* Mg<sub>2</sub>CdZnSe<sub>4</sub> in Pm, no. 6: DFT-PBEsol mean distance from the Se site to its 4 nearest neighbours 2.556 Å